- V_Si close to the interface between nitrided SiO2 and the polar faces of 4H-SiC, 0.6 Å into the 4H-SiC from interface 1, the Si face, (0001), of 4H-SiC against nitrided SiO2, at a site bonded to 3 C + 1 N: hybrid DFT (HSE06) (remark: one site in one model) net spin moment (charge state -2) 2 μB, shortest distance across the vacancy, C-C (charge state -2) 3.29 Å, largest Hirshfeld spin of one atom, on C (charge state -2) 0.52 μB